formula, symmetry, case, functional, result
Bi4As2Se3, P-3m1, uniaxial strain ε = -0.75% along [1-100], HSE06+D3, lattice constant a 4.135 Å; lattice constant c 16.80 Å; density 8.126 g/cm³; mean distance to the nearest neighbour 2.868 Å; shortest distance from Se to its first shell of neighbours 2.826 Å; longest distance from Se to its first shell of neighbours 3.073 Å
Hg3MnSe4, P-43m, antiferromagnetic order between adjacent (111) planes, PBEsol, lattice constant a 6.043 Å; density 7.319 g/cm³; mean distance to the nearest neighbour 2.553 Å